DFT results

At the LAK level, the (001) surface of MgCuP (space group P4/nmm) (6.1 Å film) (remark: doubtful: it includes the strain energy of another functional's geometry) shows a surface energy per unit area of 0.76 J/m².

According to r2SCAN+SOC, Si substituting for In in Pd5In2Ge (space group Pbam) (1 in 8) has a mean density of states in a window of roughly ±0.4 eV centred on EF of 0.349 states/eV per atom.

According to PBEsol+D3(BJ), monoclinic Ga5P2As2Sb (100) (space group C2) (17.9 Å film) has an ionization potential of 4.71 eV.

According to LDA, a 2D form of monoclinic W2S3Te (space group Cm) (1 layer) has a theoretical band-gap energy of 1.50 eV.

According to r2SCAN0, rhombohedral Mg2HfGeO6 (space group R3) has a theoretical band-gap energy of 7.12 eV.

At the r²SCAN level, a neutral Ru vacancy defect in tetragonal Nb3MoRu2 (space group P4/mmm) (24-atom cell) shows a mean density of states in a window of roughly ±0.4 eV centred on EF of 0.657 states/eV per atom.

At the GGA-PBEsol level, cubic Rb3TeF (space group Pm-3m) shows a theoretical band-gap energy of 2.16 eV.

At the rVV10 level, a 2D form of triclinic NbS2F2 (space group P-1) (1 layer) shows a formation energy per atom of -1.93 eV atom⁻¹.